{"formula": "amorphous Zr₂₀.₃Pb₁₉.₅O₆₀.₂", "xc": "r2SCAN with HSE06's shift", "remark": "a learned potential made the glass", "calculated Tauc gap [eV]": 3.25, "refractive index at 633 nm": 2.282}
{"formula": "amorphous In₂Ge₅S₃", "xc": "r2SCAN+rVV10", "remark": "a learned potential made the glass", "density [g/cm³]": 4.856, "Young's modulus [GPa]": 58.3, "mean coordination": 3.58, "mean bond length [Å]": 2.530, "formation energy [eV/atom]": -0.150}
{"formula": "amorphous La₁₈.₅Hf₁₄.₈Bi₃.₇O₆₃", "xc": "r2SCAN with HSE06's shift", "remark": "a learned potential made the glass", "calculated Tauc gap [eV]": 4.28, "refractive index at 633 nm": 2.115}
{"formula": "amorphous Hf₂₀.₅Lu₁₆Si₄.₅O₂₉.₅N₂₉.₅", "xc": "r2SCAN meta-GGA", "remark": "a learned potential made the glass", "static dielectric constant": 18.9}
{"formula": "amorphous B:H (60 at.% B and 40 at.% H, mass density 1.435 g cm⁻³)", "xc": "r2SCAN+rVV10", "remark": "a learned potential made the glass", "Young's modulus [GPa]": 63.5, "mean coordination": 6.14, "mean bond length [Å]": 1.780, "formation energy [eV/atom]": 0.0167, "pressure [GPa]": 2.2}
{"formula": "amorphous Ta₁₄.₉Al₇.₃La₆.₆Si₄.₃O₆₆.₈", "xc": "HSE06 hybrid DFT", "remark": "a learned potential made the glass", "calculated gap with tail states [eV]": 4.99}
{"formula": "amorphous Zn₁₉Si₈.₇W₇.₆Mg₂.₇O₆₂", "xc": "r2SCAN+rVV10", "remark": "a learned potential made the glass", "density [g/cm³]": 5.060, "Young's modulus [GPa]": 70.7, "mean coordination of the cations": 4.45, "mean bond length [Å]": 1.881, "formation energy [eV/atom]": -2.23}
{"formula": "amorphous Si₂₂.₄Al₁₀.₈Zn₂.₉O₆₃.₉", "xc": "r2SCAN+rVV10", "remark": "a learned potential made the glass", "density [g/cm³]": 2.568, "Young's modulus [GPa]": 81.6, "mean coordination of the cations": 4.08, "mean bond length [Å]": 1.701, "formation energy [eV/atom]": -2.93}
{"formula": "amorphous GeSbTeS (atomic ratio Ge:Sb:Te:S = 17:20:16:47)", "xc": "r2SCAN with HSE06's shift", "remark": "a learned potential made the glass", "refractive index at 1550 nm": 2.778}
{"formula": "amorphous Si₂₆.₈B₈.₅O₆₁.₅N₃.₂", "xc": "r2SCAN meta-GGA", "remark": "a learned potential made the glass", "static dielectric constant": 3.96}
{"formula": "amorphous GeSi₂Te₄S₃", "xc": "r2SCAN meta-GGA", "remark": "a learned potential made the glass", "static dielectric constant": 11.3}
{"formula": "amorphous Si₂₈.₈Al₁₃O₂₀.₄N₃₇.₈", "xc": "r2SCAN+rVV10", "remark": "a learned potential made the glass", "density [g/cm³]": 2.994, "Young's modulus [GPa]": 196, "mean coordination of the cations": 4.11, "mean bond length [Å]": 1.762, "formation energy [eV/atom]": -1.75}
{"formula": "amorphous Ti₂₆.₆Nb₄.₇Pb₂O₆₆.₈", "xc": "r2SCAN meta-GGA", "remark": "a learned potential made the glass", "static dielectric constant": 32.6}
{"formula": "amorphous Si57B19Al12Zr12 oxide", "xc": "r2SCAN with HSE06's shift", "remark": "a learned potential made the glass", "calculated Tauc gap [eV]": 5.88, "refractive index at 633 nm": 1.565}
{"formula": "amorphous Si42Se58", "xc": "r2SCAN+rVV10", "remark": "a learned potential made the glass", "density [g/cm³]": 3.137, "Young's modulus [GPa]": 18.7, "mean coordination": 2.85, "mean bond length [Å]": 2.307, "formation energy [eV/atom]": -0.328}
{"formula": "amorphous As33Se37Te30", "xc": "r2SCAN with HSE06's shift", "remark": "a learned potential made the glass", "refractive index at 1550 nm": 3.500}